Calculated properties

According to transition-state theory on r2SCAN+rVV10 with PBEsol's prefactor, one ruthenium adatom on a 1×1 commensurate titanium overlayer two atomic layers thick on Ta(110) (remark: not checked against measurements; the program warned about an electronic state; the added element's arrangement is assumed; the prefactor is assumed, and may be tenfold off) has an atomic exchange rate per path, adatom with surface atom, at 25 °C of 2.4e-06 s⁻¹, an atomic exchange rate per path, adatom with surface atom, at 100 °C of 0.011 s⁻¹, an atomic exchange rate per path, adatom with surface atom, at 250 °C of 150 s⁻¹ and an atomic exchange rate per path, adatom with surface atom, at 400 °C of 31000 s⁻¹.